Simulation summary

crystal & system & method & off-center displacement of Si [Å] \\
\hline
zinc blende ZnTe & Si at the Zn position (Si$_\text{Zn}$), neutral charge state, relaxed off-site Si, interstitial-vacancy-like configuration & DFT-r2SCAN & 1.78 \\